formula	case	method	remark	result
OH-covered m-HfO2(-111) (terminal hydroxyls: 2.3 nm⁻², bridging hydroxyls: 2.3 nm⁻²)	reaction O-H* + HfCl4 → O-HfCl3* + HCl at a full inhibitor layer of aniline (bound by aniline + OH* → C6H6N* + H2O; 4.6 per nm²), less one molecule per cell,, A = 1.31 nm², P = 10 Pa	transition-state theory on HSE06-D3(BJ)//r2SCAN+rVV10	not checked against measurements; with estimated vibrations	log10(k/s⁻¹) from the adsorbed state at 250 °C 5.7
clean Ru(0001)	reaction HfCl4 → HfCl3* + Cl* at a full inhibitor layer of CF3COOH (bound by CF3COOH → C2O2F3* + ½ H2; 6.3 per nm²), less one molecule per cell,, A = 1.57 nm², P = 10 Pa	transition-state theory on rev-vdW-DF2//r2SCAN+rVV10	not checked against measurements; from a constrained structure, not a true saddle; includes a rearrangement of the surface; the inhibitors move aside, over an unknown barrier; the top may be a constrained point on the way into the layer; with estimated vibrations	log10(k/s⁻¹) from the adsorbed state at 250 °C 1.7
clean W(110)	reaction [C5H8N]* + Hf(NMe2)4 → NMe2* + [C5H8N]Hf(NMe2)3* (Hf(NMe2)4 = tetrakis(dimethylamido)hafnium) at a full inhibitor layer of pentanenitrile (bound by BuCN → C5H8N* + ½ H2; 2.7 per nm²), A = 1.48 nm², P = 10 Pa	transition-state theory on rev-vdW-DF2//r2SCAN+rVV10	not checked against measurements; the top may be a constrained point on the way into the layer; with estimated vibrations	log10(k/s⁻¹) from the adsorbed state at 250 °C -5.9
dried amorphous SiO2 with 1.4 × 10¹⁴ free OH/cm² and strained, exposed surface Si	reaction [C2H6N]* + Ru(EtCp)2 → EtCp* + [C2H6N]Ru(EtCp) (Ru(EtCp)2 = bis(ethylcyclopentadienyl)ruthenium) at a full inhibitor layer of (dimethylamino)trimethylsilane (bound by SiMe3(NMe2) → SiC3H9* + C2H6N*; 0.7 per nm²), A = 1.45 nm², P = 10 Pa	transition-state theory on optB88-vdW//r2SCAN+rVV10	not checked against measurements; a higher saddle may lie on the way; from a constrained structure, not a true saddle; one patch of a glass that a learned potential made; the slab has a lower form; with estimated vibrations	log10(k/s⁻¹) from the adsorbed state at 250 °C -30.8
clean Cu(111)	reaction [C4H9S]* + TiBr4 → Br* + [C4H9S]TiBr3 at a full inhibitor layer of butanethiol (bound by BuSH → C4H9S* + ½ H2; 6.1 per nm²), A = 1.48 nm², P = 10 Pa	transition-state theory on optB88-vdW//r2SCAN+rVV10	not checked against measurements; an inhibitor lifts off the surface, over an unknown barrier; from a constrained structure, not a true saddle; includes a rearrangement of the surface; the top may be a constrained point on the way into the layer; with estimated vibrations	log10(k/s⁻¹) from the adsorbed state at 400 °C -11.1
clean TiN(100)	reaction ZrCp(NMe2)3 → Zr(NMe2)3* + C5H5* (ZrCp(NMe2)3 = (cyclopentadienyl)tris(dimethylamido)zirconium), A = 1.16 nm², P = 10 Pa	transition-state theory on rev-vdW-DF2//r2SCAN+rVV10	this method missed its lab check on sticking probabilities; crowded by its periodic images; from a constrained structure, not a true saddle; with estimated vibrations	log10(k/s⁻¹) from the adsorbed state at 250 °C 2.0